Calculated properties

Compound; Space group; Functional; Remark; Top optical phonon [cm-1]
Ti2CrMo; P4/mmm; MACE-MPA-0 (machine-learned potential); without LO-TO splitting; 227
Ni₂Cu₄Pd; P1̄, no. 2; PET-OMat-S (machine-learned potential); without LO-TO splitting; 245